Calculated properties

Crystal; Space group; Case; Method; Remark; ²⁷Al isotropic hyperfine coupling constant [MHz]; b(²⁷Al) = (A∥ − A_iso)/2 [MHz]
aluminium nitride; -; hafnium on the aluminum site paired with carbon on the nitrogen site, charge -1, spin 1/2, about Cs symmetry, nucleus: Al with 4 N at 1.85 to 1.91 Å, 5.29 Å from the atom with the most spin; HSE06; the isotropic part lacks core polarization; 32.4; 1.57
alpha-Al2O3; R-3c; F on O's site next to Zr on Al's site, charge +1, spin 1/2, about C1 symmetry, nucleus: Al with 6 O at 1.83 to 1.98 Å, 3.56 Å from the atom with the most spin; HSE06; the isotropic part lacks core polarization; 12.6; 0.93
zirconium(IV) silicate; I4₁/amd, no. 141; hydrogen at an interstitial site paired with aluminum on the silicon site, charge -1, spin 1/2, about C1 symmetry, nucleus: Al with 4 O at 1.71 to 1.78 Å, part of the defect, 3.86 Å from the atom with the most spin; HSE06; "this charge is never the stable one; the isotropic part lacks core polarization"; 3.35; 0.49
cubic diamond (carbon); -; aluminum-vacancy complex, charge -1, spin 1, about D3d symmetry, nucleus: Al with 6 C at 2.02 Å, part of the defect, 2.02 Å from the atom with the most spin; PBEsol on HSE06 geometries; the isotropic part lacks core polarization; -36.2; 1.03